Compound; Symmetry; Case; Theory; Result
HfZr2TaS8; C2/m; Bi substituting for S (site 3 of 4), 1 in 16; rev-vdW-DF2; electronic DOS in a window of about ±0.4 eV centered on the Fermi energy 0.391 states/eV per atom
ordered Hf0.5Ti3.5Mo3; Pm; -; DFT (PBEsol); "electronic DOS in a window of about ±0.4 eV centered on the Fermi energy 1.455 states/eV per atom; energy relative to the composition-weighted average of Ti4Mo3 and Hf4Mo3 in their R-3m forms 1.668 meV atom⁻¹"
Hf4AlGe7; C2; neutral missing Hf atom (next to 2 Al and 8 Ge), simulation box of 48 atoms; vdW-DF-C09; electronic DOS in a window of about ±0.4 eV centered on the Fermi energy 0.277 states/eV per atom
Y5As3; P-31m; -; vdW-DF3-opt1; electronic DOS in a window of about ±0.4 eV centered on the Fermi energy 0.735 states/eV per atom
Ta6Nb; R-3; neutral missing Nb atom, simulation box of 35 atoms; MS1; electronic DOS in a window of about ±0.4 eV centered on the Fermi energy 1.291 states/eV per atom
MgZr2Rh; P4mm; -; EV93; electronic DOS in a window of about ±0.4 eV centered on the Fermi energy 0.593 states/eV per atom
Sc2Pd3Al; P-3m1; neutral Pd vacancy (next to 1 Al, 6 Pd and 7 Sc), 48-atom cell; r2SCAN meta-GGA; electronic DOS in a window of about ±0.4 eV centered on the Fermi energy 0.544 states/eV per atom
Sc2CuNi5Ge; Cm; -; DFT-LDA; electronic DOS in a window of about ±0.4 eV centered on the Fermi energy 0.656 states/eV per atom
Rh7Pt; Fm-3m; -; HSE06 hybrid DFT; electronic DOS in a window of about ±0.4 eV centered on the Fermi energy 0.927 states/eV per atom
TiIr2Cu; P4/mmm; neutral Ir vacancy, 32-atom cell; r2SCAN+SOC; electronic DOS in a window of about ±0.4 eV centered on the Fermi energy 0.656 states/eV per atom
nickel; -; neutral Ni self-interstitial, simulation box of 27 atoms; DFT (PBEsol); "electronic DOS in a window of about ±0.4 eV centered on the Fermi energy 1.515 states/eV per atom; spin polarization near the Fermi level -56.04 %; cell spin magnetic moment 16.1 μB; maximum local spin moment 0.651 μB"
Ni3In; Pm-3m; Ga substituting for In, 1 in 8; DFT (PBEsol); "electronic DOS in a window of about ±0.4 eV centered on the Fermi energy 1.118 states/eV per atom; spin polarization near the Fermi level -27.76 %; cell spin magnetic moment 5.703 μB; maximum local spin moment 0.279 μB"